Simulation summary

1. PtO2, 2D slab, +1.6% biaxial strain in its plane: LDA E(ε) − E(0) 7.884 meV per atom, avg. in-plane σ_2D (tension > 0) 2.974 N/m
2. tetragonal perovskite BaTiO3, -4.5% uniaxial strain along [001]: SevenNet-0 (machine-learned potential) E(ε) − E(0) 5.032 meV per atom, tension-positive uniaxial stress -2.971 GPa